Ta6Mo, (10-11) film, about 8 Å thick ({653} on the underlying cubic axes), with V for the outermost Ta
functional: PBEsol
E_vac − E_F: 4.1 eV

orthorhombic TaWN2 (110) (Cmc2_1), 12.2 Å film
functional: HSE06
calculated band gap E_g: 0.0 eV

NaCaNi4In4 (P-1)
functional: r2SCAN
average volume per atom: 20 Å3/atom

tetragonal Mg5NiZn4 (P4/mmm)
functional: WC
remark: doubtful: it includes the strain energy of another functional's geometry
formation enthalpy: -0.1 eV/atom